Simulation summary

r²SCAN run on LaAlO3 (lanthanum aluminate) in #140, (112)-oriented surface finished: surface energy γ = 1.67 J/m²
r²SCAN run on Sc3Zn3O in Fd-3m, (211) surface finished: surface energy γ = 1.59 J/m²
r²SCAN run on KBe4As3 in P4/mmm, (103) surface finished: surface energy γ = 0.43 J/m²
r²SCAN run on Mg7CrSn4N12 in #31, (010)-oriented surface, no spin finished: surface energy γ = 1.19 J/m²
r²SCAN run on HfTaZnGa4Si in #25, (001)-oriented surface finished: surface energy γ = 1.40 J/m²
r2SCAN+D4 run on Th2Te5 in #63, (010)-oriented surface finished: surface energy γ = 0.15 J/m²
r²SCAN run on La3Ge4Si2N11 in #100, (110)-oriented surface finished: surface energy γ = 1.81 J/m²
r²SCAN run on Mg3Al3B10O in R3m, (0001) surface finished: surface energy γ = 1.89 J/m²
r2SCAN+rVV10 run on Bi2S3 (bismuth sulfide) in #166, (0001)-oriented surface finished: surface energy γ = 0.14 J/m²
r2SCAN+rVV10 run on Li2BaGeSe4 in #121, (101)-oriented surface finished: surface energy γ = 0.63 J/m²
r2SCAN+rVV10 run on Sn3Te2Se in #62, (100)-oriented surface finished: surface energy γ = 0.25 J/m²
r²SCAN run on MgCo2O4 in Fd-3m, (331) surface, no spin (remark: may be polar) finished: surface energy γ = 2.41 J/m²
r²SCAN run on Fe2NiPd in #123, (102)-oriented surface finished: surface energy γ = 1.97 J/m²
r2SCAN+rVV10 run on ZnAlNOF6 in #74, (213)-oriented surface (remark: perhaps lowered by a distortion) finished: surface energy γ = 0.46 J/m²
r²SCAN run on K6Mg3As4S16 in #220, (100)-oriented surface finished: surface energy γ = 0.31 J/m²
PBEsol run on hexagonal tungsten carbide in #187, (21-30)-oriented surface finished: surface energy γ = 4.23 J/m² [lab value: WC (P-6m2): mean surface energy 2.8 J/m²]